DFT results

Compound, Symmetry, System, Functional, Remark, Result
"GeCl4 adsorbed on bare Ge(100), with buckled dimers (p(2×2))", -, "coverage 0.78 per nm², intact", r2SCAN+rVV10, "at best metastable, as a reacted form is lower in r2SCAN+rVV10", adsorption-induced deformation energy of the surface 0.01 eV; adsorbate contribution to the deformation energy 0.01 eV; adsorbate-surface interaction energy E_int at the adsorbed geometry -0.49 eV; non-local dispersion part of the adsorption energy -0.33 eV; ΔZPE of adsorption 0.01 eV; top harmonic vibrational wavenumber of the adsorbate 451 1/cm
Sn–O bond cleavage in Sn(OH)3-OSn(OH)3 (a cluster model of SnO2) by H2SO4 in aqueous solution, -, "3 further explicit waters, etchant at 1 mol/L, its parts already together, a path on which the metal first binds the new group", PBE0-D3(BJ)/SMD//B3LYP-D4, "this method missed its lab check; in ωB97M-V/SMD it lies below a neighboring minimum, so is no barrier from that side; includes the metal's uptake of water; the metal may hold too few waters; forms with a further bridge, which can be much lower, were left out", Gibbs energy ΔG of transition state 2 (transfer of hydrogen) relative to the infinitely separated reactants at 25 °C -81.4 kJ mol⁻¹
otherwise clean (110)-oriented Al0.5Ga0.5As surface, -, "reaction H* + H* → H2(g) (recombinative desorption) at two bonded surface atoms (Ga-H and As-H), 1.36 nm² cell", r2SCAN+rVV10, not checked against measurements; one random arrangement of the alloy, "ΔE to the non-interacting products (reaction energy) 0.16 eV; ΔE(ads. products), pre-desorption reaction energy 0.08 eV; ΔE_des of the gaseous product 0.08 eV"
β-Si3N4(0001) with 6.0 OH and 6.0 NH per nm², -, "band of the bend of NH bonded to two Si (mixed with the antisymmetric Si-N stretch of NH bonded to two Si; the higher in wavenumber of 2 such; 9 modes per cell), 1.5 nm² cell", rev-vdW-DF2, not checked against measurements, per-cell infrared absorption intensity for light polarized normal to the surface 200 km/mol
Ga-Zn-O in the amorphous phase (Ga:Zn at. ratio 1:1), -, "O atom (bonded to 1 Ga and 2 Zn; 3.99 Å from the defect) at interstitial H (charge -1; as a hydroxyl; nearest metals Ga at 2.5 Å, Ga at 2.5 Å, Zn at 2.5 Å, Zn at 2.6 Å and Zn at 2.8 Å)", HSE06 on r2SCAN geometries, "such values missed their lab check; a learned potential made the glass; metals trap two of the electrons, and in HSE06 such forms are almost never as stable as charge +1", oxygen-17 quadrupolar coupling C_Q 5.02 MHz
ordered PbZr0.5Ti0.5O3, R3m, sodium interstitial (Na(i)), DFT-HSE06, -, minimum Na–O interatomic distance in charge state +1 2.14 angstrom; minimum Na–O interatomic distance in charge state 0 2.16 angstrom
an isolated pair of neutral Ru atoms, -, "lowest electronic state found, relative to the separate atoms", scalar-relativistic PBE0, not checked against measurements, E_int at R = 0.3 Å 11336.3 eV; E_int at R = 0.35 Å 7790.4 eV; E_int at R = 0.4 Å 5387.6 eV; E_int at R = 0.45 Å 3804.0 eV; E_int at R = 0.5 Å 2778.4 eV; E_int at R = 0.6 Å 1581.5 eV
"one adsorbed Cu atom at an A-type step (square, {100}-like step face) on Cu(111)", -, -, transition-state theory on RPBE with r2SCAN+rVV10's prefactor, the same calculation in r2SCAN+rVV10 missed its lab check on barriers, "k_hop,down per path (T = 25 °C) 13000 s⁻¹; k_hop,down per path (T = 100 °C) 580000 s⁻¹; k_hop,down per path (T = 250 °C) 4.4e+07 s⁻¹; k_hop,down per path (T = 400 °C) 4.9e+08 s⁻¹"
"bare NiSi(010), in the setting Pnma, whose b is the shortest axis", -, "HfCl4 adsorbed on a full inhibitor layer of (dimethylamino)trimethylsilane (bound by SiMe3(NMe2) → SiC5H14N* + ½ H2; 0.9 per nm²), 1.13 nm² cell, gas at 10 Pa", transition-state theory on r2SCAN+rVV10, not checked against measurements; the slab has a lower form; with estimated vibrations, "log10 θeq of the intact molecule at 250 °C, neglecting reactions 0.0"
an isolated pair of neutral Zn and Re atoms, -, "lowest electronic state found, head-on collision, by centre-of-mass energy", scalar-relativistic r2SCAN, "not checked against measurements; lacks spin-orbit coupling, which matters here", minimum interatomic separation R_min in a collision at 1 eV 2.078 angstrom; minimum interatomic separation R_min in a collision at 3 eV 1.893 angstrom; minimum interatomic separation R_min in a collision at 10 eV 1.632 angstrom; minimum interatomic separation R_min in a collision at 30 eV 1.379 angstrom; minimum interatomic separation R_min in a collision at 100 eV 1.105 angstrom
wurtzite AlN with Mg on 8.33% of the cation sites and Ti on 8.33% of the cation sites, -, "(0001) film at -2% biaxial strain, one quasi-random Al40Mg4Ti4N48 cell", r2SCAN+rVV10, -, mean atomic charge of Al from Bader analysis 2.50 e; mean atomic charge of Mg from Bader analysis 1.69 e; mean atomic charge of Ti from Bader analysis 2.04 e; mean atomic charge of N from Bader analysis -2.39 e
amorphous In-Ga-Zn oxide (In:Ga:Zn = 5:1:3), -, metal atom (of those within 4 Å) whose 1s level changes most at an O vacancy (charge +2), r2SCAN ΔSCF, "not checked against measurements; a learned potential made the glass; without the cell's charged background, about 0.2 eV higher per unit of positive charge; some sites aren't minima in HSE06; some sites include a lasting rearrangement of the glass", "ΔEB(In 3d) relative to the In average in the defect-free film (mean of 10 sites where the atom is In) 0.37 eV; min. ΔBE(In 3d) (10 In sites, vs. mean In BE of the defect-free film) 0.10 eV; ΔBE(In 3d) relative to the In mean in the defect-free film (max of 10 In sites) 1.05 eV"